## Ge4Te9 (Pca21)
r2SCAN+rVV10 results
Ge 4s orbital occupancy per atom: 1.4
occupied Ge 4s band centre relative to the VBM: -9.25 eV
Ge 4p orbital occupancy per atom: 2.5
Te 5s orbital occupancy per atom: 1.8
occupied Te 5s band centre relative to the VBM: -10.72 eV
Te 5p orbital occupancy per atom: 4.1

## ZrNbNiP (P21/m)
DFT (r2SCAN) results
rigidity modulus: 103 GPa
Young modulus: 261 GPa
Poisson's coefficient ν: 0.27
ρ_calc: 7.32 g/cc
bulk modulus: 190 GPa
universal elastic anisotropy index: 0.22

## NaNi₂NpO₆ (R3, #146)
hybrid DFT (HSE06) results
computed band-gap energy: 2.45 eV

## ZrNi2P2 (I4/mmm)
DFT (r2SCAN) results
average QTAIM atomic volume of Zr: 13.3 Å^3
average QTAIM atomic volume of Ni: 10.6 Å^3
average QTAIM atomic volume of P: 15.0 Å^3

## ScRhGa₃ (Pm3̄m, #221)
DFT (r2SCAN) results
lightness (L*): 76
a* (CIELAB colour): 1
color parameter b*: 4
CIELAB chroma C*: 4

## C₁₇H₁₁ClO₂ (P2₁, #4)
r2SCAN+rVV10 results
Cl 3p orbital occupancy per atom: 5.0
occupied Cl 3p band centre relative to the VBM: -3.71 eV

## VFeAlC (P3̄m1, #164)
DFT (r2SCAN) results
maximum ρλ over the transport axes: 375 ×10⁻¹⁶ Ω m²

## Ag₃RuO₃F₃ (R3, #146)
DFT (r2SCAN) results
magnetic moment on the ruthenium atom: 0.96 μ_B
magnetic moment on the oxygen atom: 0.15 μ_B

## Ni2IrAu (P4/mmm)
DFT (r2SCAN) results
real part of the dielectric function at 633 nm: -19
imaginary part of the dielectric constant at a wavelength of 633 nm: 24

## TaMn₂Pt₃ (P4/mmm, #123)
DFT (r2SCAN) results
N(E_F) including spin-orbit coupling: 0.25 per eV per atom
SOC-corrected cohesive energy: 5.62 eV/atom

## FrNa₂P (Pmmn, #59)
r2SCAN + spin-orbit coupling results
VB spin splitting: 0.00 meV
α (VB spin splitting): 0.00 eV Å
CB spin splitting: 0.00 meV
conduction band spin splitting parameter α_c: 0.00 eV Å

## YPd₆In₅ (Cmmm, #65)
DFT (r2SCAN) results
average QTAIM charge of Y: 1.72 e
average QTAIM charge of Pd: -0.72 e
average QTAIM charge of In: 0.52 e

## Ba₂Pt₃AgSi₄ (P4̄m2, #115)
DFT (r2SCAN) results
rigidity modulus: 42.8 GPa
Young modulus: 113 GPa
Poisson's coefficient ν: 0.31
ρ_calc: 8.96 g/cc
bulk modulus: 99.7 GPa
universal elastic anisotropy index: 0.68

## La₂H₂I₃Cl (P3m1, #156)
r2SCAN+rVV10 results
ΔE_f: -1.68 eV/atom

## SrCaCuF₆ (P3̄1c, #163)
DFT (r2SCAN) results
magnetic moment on the copper atom: 0.79 μ_B

## TiNi₈ (I4/mmm, #139)
DFT (r2SCAN) results
rigidity modulus: 101 GPa
Young modulus: 262 GPa
Poisson's coefficient ν: 0.30
ρ_calc: 8.75 g/cc
bulk modulus: 214 GPa
universal elastic anisotropy index: 0.85

## Ba₄YMn₃O₁₂ (R3̄m, #166)
r2SCAN+U results
11 component of the elastic stiffness tensor in Voigt notation: 203 GPa
12 component of the elastic stiffness tensor in Voigt notation: 73.6 GPa
13 component of the elastic stiffness tensor in Voigt notation: 72.6 GPa
33 component of the elastic stiffness tensor in Voigt notation: 221 GPa
44 component of the elastic stiffness tensor in Voigt notation: 29.8 GPa
14 component of the elastic stiffness tensor in Voigt notation: -4.7 GPa

## Zr₃Mn₂Ni₄ (P1̄, #2)
DFT (r2SCAN) results
ΔE_f: -0.34 eV/atom

## LaCrSb₃ (Pbcm, #57)
r2SCAN+rVV10 results
cell volume per atom: 25.9 Å3/atom

## BaMn₄Se₈ (R3̄m, #166)
r2SCAN+rVV10 results
cell volume per atom: 27.3 Å3/atom

## CaMnIn₄O₈ (R3m, #160)
r2SCAN+U results
ΔE_f: -2.10 eV/atom

## La₂ZrSe₅ (Pnma, #62)
r2SCAN+rVV10 results
effective electron mass in the b direction: 0.67 m₀
effective mass of electrons along the crystallographic c axis: 0.86 m₀
effective mass of electrons along the crystallographic a axis: 1.1 m₀

## KNaRhCl6 (P312)
r2SCAN+rVV10 results
largest sphere-integrated spin magnetic moment: 0.57 μ_B

## Ba₂HoO₃Cl (P4/nmm, #129)
DFT (r2SCAN) results
remark: 4f levels left out
formation energy relative to the convex hull: 0.0 meV per atom
ρ_calc: 6.11 g/cc